Computed values

TiVO4 in P2_1/c, +1% biaxial strain in the (001) plane; LDA; lattice parameter a 5.407 angstrom; length of lattice vector b 4.573 angstrom; lattice constant c 5.323 angstrom; mass per unit volume 4.563 g/cm3; mean nearest-neighbour (NN) spacing 1.892 angstrom; shortest center-to-vertex distance in the O coordination polyhedron 1.885 angstrom
Ga4PBiSb2 in I-4; PET-OMat-S (machine-learned potential); single-crystal elastic constant C44 37.29 GPa; Poisson's ratio (Voigt–Reuss–Hill average) 0.241; vL (polycrystal) 3.903 km s⁻¹; transverse acoustic velocity vT in polycrystalline form 2.281 km s⁻¹; elastic Debye temperature θD 247.3 K
ordered Hf0.5Ti0.5Ge0.5Si1.5 in C2, +1.5% shear strain between [001] and [010]; rev-vdW-DF2; calculated E_gap 0.00 eV
Ti3InO6 in R3; PBEsol; formation energy from the elements -2.59 eV per atom